First-principles data

When the (11-20) surface plane of Al2 C2 Ti3 W1 (space group P3m1, #156) (film 4.5 angstroms in thickness) is calculated with r2SCAN, the mean nearest-neighbour (NN) spacing is 2.199 angstrom, the film thickness t from the outermost nuclear positions is 3.035 angstrom and the separation of the closest pair of atoms is 1.990 angstrom.
We ran r2SCAN on the (10-11) surface plane of Hf2 Sc1 Zr4 (space group R-3m, #166) (film 8.2 angstroms in thickness) and found that its mean nearest-neighbour (NN) spacing is 3.096 angstrom, its film thickness t from the outermost nuclear positions is 7.084 angstrom and its separation of the closest pair of atoms is 3.045 angstrom.
When the (010) surface plane of Sn1 Y2 Zn1 (space group P2_1/m, #11) (film 8.4 angstroms in thickness) is calculated with r2SCAN, the mean nearest-neighbour (NN) spacing is 2.851 angstrom, the film thickness t from the outermost nuclear positions is 6.492 angstrom and the separation of the closest pair of atoms is 2.703 angstrom.
When a 2D form of Sb2 Se1 Te2 (space group P-1, #2) (1L) is calculated with r2SCAN+D3(BJ), the mean nearest-neighbour (NN) spacing is 2.919 angstrom, the thickness excluding van der Waals radii is 7.414 angstrom, the a-axis lattice constant is 4.180 angstrom and the b is 11.06 angstrom.
We ran r2SCAN on the (111) surface plane of Ga2 Mg6 N1 (space group Fm-3m, #225) (film 5.0 angstroms in thickness) and found that its mean nearest-neighbour (NN) spacing is 2.324 angstrom, its film thickness t from the outermost nuclear positions is 2.658 angstrom and its separation of the closest pair of atoms is 2.121 angstrom.
When the (11-20) surface of Li2YO6I (space group R-3) (10.3 Å film) is calculated with HSE06, the mean nearest-neighbour (NN) spacing is 1.880 angstrom, the film thickness t from the outermost nuclear positions is 9.542 angstrom and the separation of the closest pair of atoms is 1.770 angstrom.
We ran r2SCAN on the (110) surface of TiAg2Al (space group P4/mmm) (6.3 Å film) and found that its mean nearest-neighbour (NN) spacing is 2.726 angstrom, its film thickness t from the outermost nuclear positions is 4.456 angstrom and its separation of the closest pair of atoms is 2.673 angstrom.
We ran r2SCAN on the (11-20) surface plane of Ge3 Hf1 La1 (space group P6_3/mmc, #194) (film 6.4 angstroms in thickness) and found that its mean nearest-neighbour (NN) spacing is 2.669 angstrom, its film thickness t from the outermost nuclear positions is 5.840 angstrom and its separation of the closest pair of atoms is 2.513 angstrom.
When a (100)-oriented slab of C2 Ni1 Sc1 (~8 Å thick, outermost Ni replaced by Fe) is calculated with PBEsol, the mean nearest-neighbour (NN) spacing is 1.737 angstrom, the thickness excluding van der Waals radii is 6.694 angstrom and the distance from a substituted site to the nearest host atom in the film is 1.973 angstrom.
We ran HSE06 on the (110) surface plane of ordered LiBr0.5I0.5 (space group I-42d, #122) (film 8.6 angstroms in thickness) and found that its mean nearest-neighbour (NN) spacing is 2.523 angstrom, its film thickness t from the outermost nuclear positions is 6.841 angstrom and its separation of the closest pair of atoms is 2.416 angstrom.
We ran r2SCAN on the (100) surface plane of C1 Hf1 N2 Nb2 (space group I4mm, #107) (film 9.4 angstroms in thickness) and found that its mean nearest-neighbour (NN) spacing is 2.129 angstrom, its film thickness t from the outermost nuclear positions is 7.934 angstrom and its separation of the closest pair of atoms is 1.999 angstrom.
We ran HSE06 on the (001) surface plane of wolframite-type GaTaO4 (space group P2/c, #13) (film 12.4 angstroms in thickness) and found that its mean nearest-neighbour (NN) spacing is 1.901 angstrom, its film thickness t from the outermost nuclear positions is 11.55 angstrom and its separation of the closest pair of atoms is 1.821 angstrom.
We ran HSE06 on the (001) surface plane of Sc1 Se2 (space group C2/m, #12) (film 5.2 angstroms in thickness) and found that its mean nearest-neighbour (NN) spacing is 2.516 angstrom, its film thickness t from the outermost nuclear positions is 3.194 angstrom and its separation of the closest pair of atoms is 2.396 angstrom.
When a (100) film of CaAuGa (about 8 Å thick (on the ordered crystal's own axes), with Sr for the outermost Ca) is calculated with PBEsol, the mean nearest-neighbour (NN) spacing is 2.747 angstrom, the thickness excluding van der Waals radii is 7.162 angstrom and the distance from a substituted site to the nearest host atom in the film is 3.160 angstrom.
We ran r2SCAN on the (001) surface plane of Au2 Ni1 Sn4 (space group C2/m, #12) (film 5.8 angstroms in thickness) and found that its mean nearest-neighbour (NN) spacing is 2.611 angstrom, its film thickness t from the outermost nuclear positions is 5.185 angstrom and its separation of the closest pair of atoms is 2.599 angstrom.
When the (11-20) surface of BaSrIrGa (space group R3m) (6.5 Å film) is calculated with r2SCAN, the mean nearest-neighbour (NN) spacing is 2.758 angstrom, the film thickness t from the outermost nuclear positions is 5.224 angstrom and the separation of the closest pair of atoms is 2.411 angstrom.
When the (010) surface plane of Au2 P1 Rb1 Se4 (space group I222, #23) (film 16.0 angstroms in thickness) is calculated with HSE06, the mean nearest-neighbour (NN) spacing is 2.457 angstrom, the film thickness t from the outermost nuclear positions is 15.53 angstrom and the separation of the closest pair of atoms is 2.224 angstrom.
When the (110) surface plane of Cd1 Ga1 N1 O1 (space group Pca2_1, #29) (film 8.9 angstroms in thickness) is calculated with HSE06, the mean nearest-neighbour (NN) spacing is 1.939 angstrom, the film thickness t from the outermost nuclear positions is 8.002 angstrom and the separation of the closest pair of atoms is 1.815 angstrom.
When the (11-20) surface plane of Cu2 Ge2 Mg2 Y1 (space group R-3m, #166) (film 4.2 angstroms in thickness) is calculated with r2SCAN, the mean nearest-neighbour (NN) spacing is 2.575 angstrom, the film thickness t from the outermost nuclear positions is 2.815 angstrom and the separation of the closest pair of atoms is 2.471 angstrom.
We ran PBEsol on a (11-20)-oriented slab of Au1 Co1 In2 Sb2 (slab thickness of about 9 Å, indexed in the ordered cell, In atoms nearest the surface replaced with Ag) and found that its mean nearest-neighbour (NN) spacing is 2.582 angstrom, its thickness excluding van der Waals radii is 6.952 angstrom and its distance from a substituted site to the nearest host atom in the film is 2.659 angstrom.
When the (10-10) surface plane of Fe1 Ga3 Sc3 Sn2 (space group P-62m, #189) (film 18.0 angstroms in thickness) is calculated with r2SCAN, the mean nearest-neighbour (NN) spacing is 2.599 angstrom, the film thickness t from the outermost nuclear positions is 16.51 angstrom and the separation of the closest pair of atoms is 2.419 angstrom.
We ran PBEsol on the (100) surface plane of Mo1 N7 Ti4 Zr2 (space group C2/m, #12) (film 9.6 angstroms in thickness) and found that its mean nearest-neighbour (NN) spacing is 2.043 angstrom, its film thickness t from the outermost nuclear positions is 8.862 angstrom and its separation of the closest pair of atoms is 1.959 angstrom.
We ran r2SCAN on the (11-20) surface of Cu2Al3 (space group P-3m1) (6.1 Å film) and found that its mean nearest-neighbour (NN) spacing is 2.478 angstrom, its film thickness t from the outermost nuclear positions is 4.471 angstrom and its separation of the closest pair of atoms is 2.458 angstrom.
When the (010) surface plane of As3 Ga1 In3 N1 (space group Cm, #8) (film 10.1 angstroms in thickness) is calculated with r2SCAN, the mean nearest-neighbour (NN) spacing is 2.298 angstrom, the film thickness t from the outermost nuclear positions is 9.105 angstrom and the separation of the closest pair of atoms is 1.850 angstrom.
When a 2D form of Hf1 S3 Se1 Zr1 (space group C2/m, #12) (5-layer) is calculated with r2SCAN+D3(BJ), the mean nearest-neighbour (NN) spacing is 2.565 angstrom, the thickness excluding van der Waals radii is 26.94 angstrom and the mean spacing of neighbouring layers is 5.973 angstrom.
We ran r2SCAN on the (001) surface plane of Ca3 In1 Mg1 (space group Cmcm, #63) (film 10.9 angstroms in thickness) and found that its mean nearest-neighbour (NN) spacing is 3.261 angstrom, its film thickness t from the outermost nuclear positions is 8.598 angstrom and its separation of the closest pair of atoms is 3.219 angstrom.
We ran PBEsol on the (110) surface of Au5In2 (space group C2/c) (9.6 Å film) and found that its mean nearest-neighbour (NN) spacing is 2.732 angstrom, its film thickness t from the outermost nuclear positions is 8.396 angstrom and its separation of the closest pair of atoms is 2.657 angstrom.
We ran HSE06 on the (110) surface plane of Hf1 Mo1 O4 (space group I4_1/amd, #141) (film 3.5 angstroms in thickness) and found that its mean nearest-neighbour (NN) spacing is 1.970 angstrom, its film thickness t from the outermost nuclear positions is 1.895 angstrom and its separation of the closest pair of atoms is 1.965 angstrom.
When the (11-20) surface plane of As1 O6 Pb1 V1 (space group P312, #149) (film 7.5 angstroms in thickness) is calculated with HSE06, the mean nearest-neighbour (NN) spacing is 1.776 angstrom, the film thickness t from the outermost nuclear positions is 7.284 angstrom and the separation of the closest pair of atoms is 1.636 angstrom.
When the (110) surface plane of Li8 Pb3 (space group C2/m, #12) (film 12.1 angstroms in thickness) is calculated with r2SCAN, the mean nearest-neighbour (NN) spacing is 2.739 angstrom, the film thickness t from the outermost nuclear positions is 11.33 angstrom and the separation of the closest pair of atoms is 2.624 angstrom.
We ran HSE06 on the (001) surface plane of Cl2 F2 Fr2 Hg1 (space group I4/mmm, #139) (film 8.0 angstroms in thickness) and found that its mean nearest-neighbour (NN) spacing is 2.686 angstrom, its film thickness t from the outermost nuclear positions is 4.891 angstrom and its separation of the closest pair of atoms is 2.446 angstrom.
When the (100) surface plane of Al1 Si1 Sr1 Zn2 (space group I4mm, #107) (film 10.6 angstroms in thickness) is calculated with r2SCAN, the mean nearest-neighbour (NN) spacing is 2.661 angstrom, the film thickness t from the outermost nuclear positions is 8.895 angstrom and the separation of the closest pair of atoms is 2.439 angstrom.